First-principles data

K2PdS2 [Cmc21] by DFT-r2SCAN (remark: without LO-TO splitting) => maximum zone-center phonon frequency (no LO-TO splitting) 324 cm-1
La₄Au₃Li [P4/mmm] by DFT-r2SCAN (remark: without LO-TO splitting) => maximum zone-center phonon frequency (no LO-TO splitting) 278 cm-1
InGa₂BAs₄ [R3m] by PET-MAD-S 1.6 (machine-learned potential) (remark: without LO-TO splitting) => maximum zone-center phonon frequency (no LO-TO splitting) 622 cm-1
YAgGa₂Al [I-4m2] by DFT-r2SCAN (remark: without LO-TO splitting) => maximum zone-center phonon frequency (no LO-TO splitting) 271 cm-1
PtAl₅ [P-3m1] by DFT (LDA) (remark: without LO-TO splitting) => maximum zone-center phonon frequency (no LO-TO splitting) 360 cm-1
Ti2Ir [I4/mcm], on the lattice of Zr2Ir by PET-MAD-S 1.6 (machine-learned potential) (remark: without LO-TO splitting) => maximum zone-center phonon frequency (no LO-TO splitting) 179 cm-1
Cd₃SnTe₄ [I-42m] by DFT-PBEsol (remark: without LO-TO splitting) => maximum zone-center phonon frequency (no LO-TO splitting) 145 cm-1
Ti₃Ru₄Ir [R-3m] by PET-MAD-S 1.6 (machine-learned potential) (remark: without LO-TO splitting) => maximum zone-center phonon frequency (no LO-TO splitting) 296 cm-1
Ta₂WIr [Fm-3m] by DFT-PBEsol (remark: without LO-TO splitting) => maximum zone-center phonon frequency (no LO-TO splitting) 185 cm-1
Tl2HSBr [P21/m], +2% uniaxial strain along [100] by DFT-PBEsol (remark: without LO-TO splitting) => maximum zone-center phonon frequency (no LO-TO splitting) 2485 cm-1
BaInBO₃F₂ [P6₃/m] by DFT-PBEsol (remark: without LO-TO splitting) => maximum zone-center phonon frequency (no LO-TO splitting) 1264 cm-1
Ta₂Si [I4/mcm], biaxially strained by -2.4% in the (110) plane by PET-OMAD-S (machine-learned potential) (remark: without LO-TO splitting) => maximum zone-center phonon frequency (no LO-TO splitting) 453 cm-1
Mo3WO12 [P1], +3% biaxial strain in the (001) plane, other dimensions held by DFT-r2SCAN (remark: without LO-TO splitting) => maximum zone-center phonon frequency (no LO-TO splitting) 1033 cm-1
Rb₄Ta₃NbO₁₂ [Im-3m], in the K₄Ta₃NbO₁₂ lattice by DFT-PBEsol (remark: without LO-TO splitting) => maximum zone-center phonon frequency (no LO-TO splitting) 874 cm-1
MgMnNi₄Au₂N₂ [I4/mmm], biaxially strained by -1% in the (100) plane by MACE-MPA-0 (machine-learned potential) (remark: not the ground state; without LO-TO splitting) => maximum zone-center phonon frequency (no LO-TO splitting) 556 cm-1
LiAuH2 [R-3m], -2% uniaxial strain along [11-20] by vdW-DF2 (remark: without LO-TO splitting) => maximum zone-center phonon frequency (no LO-TO splitting) 1905 cm-1
Cs₂NaLiZn₂O₄ [Cm] by DFT-PBEsol (remark: without LO-TO splitting) => maximum zone-center phonon frequency (no LO-TO splitting) 615 cm-1
LaLuAg2Cu2Zn6 [Imm2], -0.8% biaxial strain in the (010) plane by DFT-PBEsol (remark: without LO-TO splitting) => maximum zone-center phonon frequency (no LO-TO splitting) 250 cm-1
PtAu5 [Cmmm] by EAM (force field) (remark: without LO-TO splitting) => maximum zone-center phonon frequency (no LO-TO splitting) 276 cm-1
In2AlBAs4 [Amm2], +2.25% biaxial strain in the (001) plane by MACE-MPA-0+D3(BJ) (machine-learned potential) (remark: without LO-TO splitting) => maximum zone-center phonon frequency (no LO-TO splitting) 393 cm-1
Zr₂RuGe [P2₁/m], in the Zr₂CoGe lattice by DFT-PBEsol (remark: without LO-TO splitting) => maximum zone-center phonon frequency (no LO-TO splitting) 262 cm-1
Ag2AsS3 [Imm2] by MACE-MPA-0 (machine-learned potential) (remark: without LO-TO splitting) => maximum zone-center phonon frequency (no LO-TO splitting) 334 cm-1
PdSe₂F [C222₁], ε_[100] = +3%, uniaxial by DFT-r2SCAN (remark: without LO-TO splitting) => maximum zone-center phonon frequency (no LO-TO splitting) 322 cm-1
HgMg3Se4 [P-43m] by PET-OMat-S (machine-learned potential) (remark: without LO-TO splitting) => maximum zone-center phonon frequency (no LO-TO splitting) 284 cm-1